DFT results

amorphous InGaZnO4 of low density (5.53 g/cm³), O atom (neighbours Ga at 1.85 Å (which has 3 O), Zn at 2.04 Å (5 O), Zn at 2.06 Å (4 O), Zn at 2.09 Å (4 O); 2.77 Å from the defect) at an O vacancy (charge +1; the missing O was bonded to 2 In and 1 Ga; nearest metals Ga at 1.9 Å, In at 1.9 Å, In at 2.5 Å, Zn at 3.2 Å and In at 3.5 Å)
functional: HSE06 on r2SCAN geometries
remark: a learned potential made the glass; this form is never the stable one in HSE06
N$_s$↑ − N$_s$↓ in the atom's PAW sphere: 0.006 electrons
p component of the local spin magnetization in the PAW sphere: 0.064 electrons